[r2SCAN] amorphous InGaZnO4, O atom (bonded to 1 In, 1 Ga and 2 Zn; 2.69 Å from the defect) at an O vacancy holding one H (charge -1; as H on metal; the missing O was bonded to 1 In and 3 Zn; nearest metals Zn at 1.7 Å, Zn at 1.9 Å, Zn at 2.6 Å, In at 3.1 Å and Ga at 3.3 Å) (remark: not checked against measurements; a learned potential made the glass; metals trap two of the electrons, and in HSE06 such forms are almost never as stable as charge +1; without the cell's charged background, about 0.2 eV higher per unit of positive charge; with the core hole its sign may differ): initial-state O 1s binding-energy shift (relative to its element's mean in the defect-free film) = 0.71 eV, initial-state O 1s binding-energy shift (relative to the same atom without the defect) = 0.21 eV
[r2SCAN] amorphous In-Ga-Zn-O (In:Ga:Zn = 4:2:3), O atom (bonded to 3 In and 1 Ga; 3.94 Å from the defect) at interstitial H (charge -1; as a hydroxyl; nearest metals Ga at 2.4 Å, Zn at 2.6 Å, Zn at 2.8 Å, In at 2.9 Å and Ga at 3.0 Å) (remark: not checked against measurements; a learned potential made the glass; metals trap two of the electrons, and in HSE06 such forms are almost never as stable as charge +1; without the cell's charged background, about 0.2 eV higher per unit of positive charge; with the core hole its sign may differ): initial-state O 1s binding-energy shift (relative to its element's mean in the defect-free film) = 0.65 eV, initial-state O 1s binding-energy shift (relative to the same atom without the defect) = 0.16 eV
[r2SCAN] amorphous In-Ga-Zn-O (In:Ga:Zn = 2:1:1), O atom (bonded to 2 In, 1 Ga and 1 Zn; 3.38 Å from the defect) at an O vacancy (charge +2; the missing O was bonded to 2 In, 1 Ga and 1 Zn; nearest metals Zn at 2.2 Å, Ga at 2.4 Å, In at 2.4 Å, In at 2.6 Å and Zn at 3.5 Å) (remark: not checked against measurements; a learned potential made the glass; without the cell's charged background, about 0.2 eV higher per unit of positive charge; with the core hole its sign may differ): initial-state O 1s binding-energy shift (relative to its element's mean in the defect-free film) = 0.21 eV, initial-state O 1s binding-energy shift (relative to the same atom without the defect) = 0.34 eV
[r2SCAN] amorphous In-Ga-Zn-O (In:Ga:Zn = 5:1:6), O atom (bonded to 1 In and 3 Zn; 2.65 Å from the defect) at an O vacancy (charge +2; the missing O was bonded to 1 In and 3 Zn; nearest metals Zn at 1.8 Å, Zn at 2.4 Å, Zn at 2.5 Å, Zn at 2.9 Å and In at 3.2 Å) (remark: not checked against measurements; a learned potential made the glass; without the cell's charged background, about 0.2 eV higher per unit of positive charge; with the core hole its sign may differ): initial-state O 1s binding-energy shift (relative to its element's mean in the defect-free film) = -0.28 eV, initial-state O 1s binding-energy shift (relative to the same atom without the defect) = -0.19 eV
[r2SCAN] amorphous In-Ga-Zn-O (In:Ga:Zn = 1:2:1), O atom (neighbours Ga at 1.83 Å (which has 4 O), In at 2.10 Å (6 O), In at 2.14 Å (5 O)), pristine, quenched model 4 (remark: not checked against measurements; a learned potential made the glass): initial-state O 1s binding-energy shift (relative to its element's mean in the defect-free film) = -0.01 eV
[r2SCAN] amorphous ternary oxide containing indium and gallium in a mole ratio of 3 to 1, O atom (neighbours Ga at 2.00 Å (which has 5 O), In at 2.09 Å (5 O), In at 2.14 Å (6 O), In at 2.18 Å (5 O)), pristine, quenched model 1 (remark: not checked against measurements; a learned potential made the glass): initial-state O 1s binding-energy shift (relative to its element's mean in the defect-free film) = 0.30 eV
[r2SCAN] Ga₂O₃ in the amorphous phase, O atom (bonded to 3 Ga; 2.65 Å from the defect) (the 3rd highest in shift of 3 such) at an O vacancy holding two H (charge +2; as one H on metal and a hydroxyl; the missing O was bonded to 3 Ga; nearest metals Ga at 1.8 Å, Ga at 1.9 Å, Ga at 2.4 Å, Ga at 3.1 Å and Ga at 3.5 Å) (remark: not checked against measurements; a learned potential made the glass; without the cell's charged background, about 0.2 eV higher per unit of positive charge; with the core hole its sign may differ): initial-state O 1s binding-energy shift (relative to its element's mean in the defect-free film) = -0.45 eV, initial-state O 1s binding-energy shift (relative to the same atom without the defect) = 0.00 eV
[PBEsol on HSE06 geometries] amorphous HfO2 on amorphous InGaZn4O7, model's only O atom bonded to four Zn in the amorphous InGaZn4O7 in a stack (remark: atoms' shifts narrowly missed their lab check; one small model of the interface): initial-state O 1s binding-energy shift (relative to the mean line inside the amorphous InGaZn4O7) = 0.00 eV
[r2SCAN] amorphous In-Ga-Zn-O (In:Ga:Zn = 3:1:2), O atom (bonded to 1 In and 3 Zn; 3.16 Å from the defect) at interstitial H (charge -1; as a hydroxyl; nearest metals Zn at 2.5 Å, Ga at 2.6 Å, Zn at 2.6 Å, Zn at 2.6 Å and In at 2.7 Å) (remark: not checked against measurements; a learned potential made the glass; it may ionize in a larger cell; metals trap two of the electrons, and in HSE06 such forms are almost never as stable as charge +1; includes a lasting rearrangement of the glass; without the cell's charged background, about 0.2 eV higher per unit of positive charge; with the core hole its sign may differ): initial-state O 1s binding-energy shift (relative to its element's mean in the defect-free film) = -0.12 eV, initial-state O 1s binding-energy shift (relative to the same atom without the defect) = -0.38 eV
[r2SCAN] amorphous In-Ga-Zn oxide (In:Ga:Zn = 3:1:1), O atom (bonded to 2 In and 2 Zn; 3.73 Å from the defect) at interstitial H (charge -1; as a hydroxyl; nearest metals In at 2.7 Å, In at 2.8 Å, In at 2.9 Å, Ga at 2.9 Å and Zn at 3.1 Å) (remark: not checked against measurements; a learned potential made the glass; it may ionize in a larger cell; metals trap two of the electrons, and in HSE06 such forms are almost never as stable as charge +1; includes a lasting rearrangement of the glass; without the cell's charged background, about 0.2 eV higher per unit of positive charge; with the core hole its sign may differ): initial-state O 1s binding-energy shift (relative to its element's mean in the defect-free film) = -0.38 eV, initial-state O 1s binding-energy shift (relative to the same atom without the defect) = 0.09 eV
[r2SCAN] amorphous In-Ga-Zn-O (In:Ga:Zn = 1:3:6), O atom (bonded to 1 In, 2 Ga and 1 Zn; 3.15 Å from the defect) at an O vacancy (charge 0; the missing O was bonded to 1 Ga and 3 Zn; nearest metals Zn at 1.4 Å, Zn at 1.6 Å, Zn at 2.0 Å, Ga at 2.5 Å and Zn at 2.9 Å) (remark: not checked against measurements; a learned potential made the glass; with the core hole its sign may differ): initial-state O 1s binding-energy shift (relative to its element's mean in the defect-free film) = 0.27 eV, initial-state O 1s binding-energy shift (relative to the same atom without the defect) = 0.34 eV
[r2SCAN] amorphous In-Ga-Zn-O (In:Ga:Zn = 10:1:1), O atom (bonded to 3 In and 1 Zn; 3.56 Å from the defect) at an O vacancy (charge 0; the missing O was bonded to 3 In; nearest metals In at 2.0 Å, In at 2.1 Å, In at 2.3 Å, In at 2.9 Å and Zn at 3.2 Å) (remark: not checked against measurements; a learned potential made the glass; it may ionize in a larger cell; with the core hole its sign may differ): initial-state O 1s binding-energy shift (relative to its element's mean in the defect-free film) = 0.20 eV, initial-state O 1s binding-energy shift (relative to the same atom without the defect) = -0.11 eV
[r2SCAN] amorphous In-Zn oxide (In:Zn = 1:1), O atom (bonded to 4 In; 3.19 Å from the defect) at interstitial H (charge -1; as a hydroxyl; nearest metals In at 2.6 Å, Zn at 2.6 Å, In at 2.6 Å, Zn at 2.7 Å and In at 2.9 Å) (remark: not checked against measurements; a learned potential made the glass; it may ionize in a larger cell; metals trap two of the electrons, and in HSE06 such forms are almost never as stable as charge +1; without the cell's charged background, about 0.2 eV higher per unit of positive charge; with the core hole its sign may differ): initial-state O 1s binding-energy shift (relative to its element's mean in the defect-free film) = 0.13 eV, initial-state O 1s binding-energy shift (relative to the same atom without the defect) = 0.03 eV
[r2SCAN] amorphous In-Ga-Zn-O (In:Ga:Zn = 1:1:2), O atom (bonded to 4 Zn; 3.31 Å from the defect) at an O vacancy holding one H (charge -1; as H on metal; the missing O was bonded to 2 In and 2 Zn; nearest metals Zn at 1.6 Å, In at 1.9 Å, Zn at 2.3 Å, In at 2.8 Å and Zn at 3.5 Å) (remark: not checked against measurements; a learned potential made the glass; metals trap two of the electrons, and in HSE06 such forms are almost never as stable as charge +1; without the cell's charged background, about 0.2 eV higher per unit of positive charge; with the core hole its sign may differ): initial-state O 1s binding-energy shift (relative to its element's mean in the defect-free film) = -0.09 eV, initial-state O 1s binding-energy shift (relative to the same atom without the defect) = -0.18 eV
[r2SCAN] amorphous In-Ga-Zn-O (In:Ga:Zn = 5:1:3), O atom (bonded to 3 In and 1 Zn; 2.77 Å from the defect) at an O vacancy holding one H (charge +1; as H on metal; the missing O was bonded to 3 In and 1 Zn; nearest metals In at 2.0 Å, In at 2.2 Å, Zn at 2.2 Å, In at 2.7 Å and In at 3.5 Å) (remark: not checked against measurements; a learned potential made the glass; without the cell's charged background, about 0.2 eV higher per unit of positive charge; with the core hole its sign may differ): initial-state O 1s binding-energy shift (relative to its element's mean in the defect-free film) = 0.19 eV, initial-state O 1s binding-energy shift (relative to the same atom without the defect) = 0.14 eV
[r2SCAN] amorphous ternary oxide containing gallium and zinc in a mole ratio of 1 to 5, O atom (bonded to 3 Zn; 2.10 Å from the defect) at interstitial H (charge -1; as a hydroxyl; nearest metals Zn at 2.5 Å, Zn at 2.6 Å, Zn at 2.7 Å, Zn at 3.0 Å and Zn at 3.0 Å) (remark: not checked against measurements; a learned potential made the glass; it may ionize in a larger cell; metals trap two of the electrons, and in HSE06 such forms are almost never as stable as charge +1; without the cell's charged background, about 0.2 eV higher per unit of positive charge; with the core hole its sign may differ): initial-state O 1s binding-energy shift (relative to its element's mean in the defect-free film) = -0.80 eV, initial-state O 1s binding-energy shift (relative to the same atom without the defect) = 0.26 eV
[r2SCAN] amorphous In-Ga-Zn-O (In:Ga:Zn = 1:3:2), O atom (bonded to 2 In and 2 Ga; to 1 In and 2 Ga without the defect; 3.92 Å from the defect) at an O vacancy holding one H (charge +1; as H on metal; the missing O was bonded to 3 Ga; nearest metals Ga at 1.7 Å, Ga at 2.0 Å, Ga at 2.2 Å, Ga at 3.5 Å and Ga at 3.5 Å) (remark: not checked against measurements; a learned potential made the glass; without the cell's charged background, about 0.2 eV higher per unit of positive charge; with the core hole its sign may differ): initial-state O 1s binding-energy shift (relative to its element's mean in the defect-free film) = 0.12 eV, initial-state O 1s binding-energy shift (relative to the same atom without the defect) = 0.28 eV
[r2SCAN] amorphous In-Ga-Zn-O (In:Ga:Zn = 4:1:1), O atom (bonded to 3 In and 1 Zn; 3.28 Å from the defect) at an O vacancy holding one H (charge +1; as H on metal; the missing O was bonded to 2 In, 1 Ga and 1 Zn; nearest metals In at 2.1 Å, Ga at 2.1 Å, In at 2.2 Å, Zn at 2.4 Å and Zn at 3.4 Å) (remark: not checked against measurements; a learned potential made the glass; without the cell's charged background, about 0.2 eV higher per unit of positive charge; with the core hole its sign may differ): initial-state O 1s binding-energy shift (relative to its element's mean in the defect-free film) = 0.65 eV, initial-state O 1s binding-energy shift (relative to the same atom without the defect) = 0.05 eV